r²SCAN gives tetragonal La₅NSe₄ (#87) a magnetic moment of 0.0 μB per atom.

r²SCAN gives trigonal Sc₂TaC₂Br (#164) a magnetic moment of 0.0 μB per atom.

r²SCAN predicts that monoclinic CdNiGe₂O₆ (#15) has a magnetic moment of 0.0 μB per atom.

r²SCAN gives orthorhombic Sr₃Pt₂Cu (#62) a magnetic moment of 0.0 μB per atom.

r²SCAN gives Cu2Sb-type MnAlGe (#129) a magnetic moment of 0.8 μB per atom. In the lab, it shows a saturation moment per atom of 0.567 μB (Cu2Sb type).

r2SCAN+rVV10 predicts that monoclinic KGe₃As₃ (#12) has a magnetic moment of 0.0 μB per atom.

r²SCAN gives ThGe (I41md) a magnetic moment of 0.0 μB per atom.

r2SCAN+rVV10 gives monoclinic RbLiBa₂Hg₂Se₂S₂F₂ (#12) a magnetic moment of 0.0 μB per atom.

r²SCAN predicts that trigonal BaTaSbO₆ (#149) has a magnetic moment of 0.0 μB per atom.

GGA-PBEsol gives Co3CuGe4 (Pm) a magnetic moment of 0.0 μB per atom.

r2SCAN+rVV10 gives RaBaCuScO3Te (P4/nmm) a magnetic moment of 0.0 μB per atom.

GGA-PBEsol predicts that rhombohedral Pb₃CuRu₄O₁₄ (#166) has a magnetic moment of 0.0 μB per atom.

r²SCAN predicts that omeiite (OsAs₂) has a magnetic moment of 0.0 μB per atom.

r2SCANh gives triclinic Y₈PdIn₇O₂₄ (#2) a magnetic moment of 0.0 μB per atom.

r²SCAN predicts that monoclinic Mg₂P₃Br (#15) has a magnetic moment of 0.0 μB per atom.

r²SCAN predicts that rhombohedral Sc₂HfN (#166) (remark: the magnetic order is undecided) has a magnetic moment of 0.0 μB per atom.

r²SCAN gives monoclinic Rb₂Bi₄O₁₁ (#12) a magnetic moment of 0.0 μB per atom.

r²SCAN gives Sc2Zr2GeS8 (P21/c) a magnetic moment of 0.0 μB per atom.

r²SCAN gives Ti6Sn3C4 (P-6m2) a magnetic moment of 0.0 μB per atom.

r²SCAN gives Rb2ZnSnO4 (Pca21) a magnetic moment of 0.0 μB per atom.

r²SCAN gives tetragonal Sr₁₅Ti₁₆N₃₂ (#99) (remark: the magnetic order is undecided) a magnetic moment of 0.0 μB per atom.

LDA predicts that triclinic Sc₃Zr₆C₈ (#1) has a magnetic moment of 0.0 μB per atom.

r²SCAN gives orthorhombic MnFe₂Ge₂ (#51) a magnetic moment of 0.0 μB per atom.

r²SCAN predicts that orthorhombic Ta₂Te₂O₁₁ (#62) has a magnetic moment of 0.0 μB per atom.

r2SCAN+rVV10 gives CsZr5N6 (P63/mmc) a magnetic moment of 0.0 μB per atom.

r2SCAN+rVV10 gives orthorhombic KTcO₄ (#60) a magnetic moment of 0.0 μB per atom.

r²SCAN gives Co11Ir2 (R-3m) a magnetic moment of 0.0 μB per atom.

r²SCAN gives tetragonal MoNi₄Cu₂Pb (#119) a magnetic moment of 0.0 μB per atom.

r²SCAN predicts that tetragonal Lu₂Mo₃O₁₂ (#113) has a magnetic moment of 0.0 μB per atom.

r²SCAN predicts that trigonal La₂HfN₃ (#164) has a magnetic moment of 0.0 μB per atom.

r2SCAN+rVV10 predicts that Ga2Te3 (Cc) has a magnetic moment of 0.0 μB per atom.

r²SCAN gives MgIr8Ga7 (Pm-3m) a magnetic moment of 0.0 μB per atom.